| Crystal | Space group | System | experiment | Method | Remark | Result |
|---|---|---|---|---|---|---|
| BiSn | Fm-3m | uniaxial [110] strain of -1% | - | RPBE | doubtful: the k-mesh, or the interpolation on it, may be too coarse | density of states within about 0.2 eV of the Fermi level 0.635 states/eV per atom; mean Fermi velocity 12.39 10⁵ m/s |
| BaO<sub>6</sub>SnZr<sub>2</sub> | P4/mmm | at 2 GPa | - | PBEsol | - | calculated smallest direct gap 3.101 eV |
| MgCdZn2Se4 | Pm | -0.8% biaxial strain in the (001) plane | - | PBE | - | calculated smallest direct gap 1.101 eV |
| Nb<sub>2</sub>O<sub>5</sub> | I4/mmm | - | Nb2O5 (phase not stated): density 4.55 g/cm³ | PBE | - | density 3.299 g/cm³; mean distance to the nearest neighbour 1.917 Å; lattice constant a 5.267 Å; lattice constant c 9.646 Å; mean distance from the Nb site to its 5 nearest neighbours 1.925 Å |
| C<sub>2</sub>SiTi | P6<sub>3</sub>mc | (0001) in-plane biaxial strain of +1.5% | - | mBJ | - | calculated smallest direct gap 1.796 eV |
| ScLuAl2O6 | P-3m1 | - | - | PBE | - | lattice constant a 3.303 Å; lattice constant c 11.55 Å; density 5.627 g/cm³; mean distance to the nearest neighbour 1.931 Å; shortest distance from Sc to its first shell of neighbours 2.148 Å; longest distance from Sc to its first shell of neighbours 2.148 Å |
| AlGa<sub>2</sub>In<sub>3</sub>Sb<sub>6</sub> | Cm | - | - | PET-OMAD-S (machine-learned potential) | - | energy of formation -0.08 eV per atom |
| CO<sub>8</sub>Si<sub>2</sub>Sn | C2 | at 4 GPa | - | GLLB-SC | - | calculated smallest direct gap 5.589 eV |
| orthorhombic HCoSe2 | #63 | at 2.5 GPa | - | r2SCAN | - | volume 16.0 Å³ per atom |
| SnTe<sub>2</sub>Zn | P-6m2 | - | - | r²SCAN+rVV10 | - | volume 37.4 Å³ per atom |
| O3-NaCrO2 | R-3m | on the lattice of NaGaO2 | - | LDA | - | net moment 0.75 μB per atom |
| F<sub>4</sub>MgPd | Cmmm | (010) in-plane biaxial strain of +1% | - | PET-MAD-S 1.6 (machine-learned potential) | - | energy relative to the unstrained cell 1.569 meV/atom; mean in-plane stress, positive in tension 1.965 GPa |
| AuCdPd<sub>6</sub> | P4/mmm | - | - | SevenNet-0 (machine-learned potential) | - | elastic constant C44 45.51 GPa |
| AlN | P6<sub>3</sub>/mmc | - | - | revTPSS | - | mean electron mass 0.43 electron masses |
| AlBN<sub>2</sub> | P-4m2 | (100) in-plane biaxial strain of +2% | - | PBEsol+D3 | - | volume 8.3 Å³ per atom |
| 10H-SZn | - | (10-10) in-plane biaxial strain of -0.8% | - | PBEsol | - | energy relative to the unstrained cell 1.357 meV/atom; mean in-plane stress, positive in tension -1.198 GPa |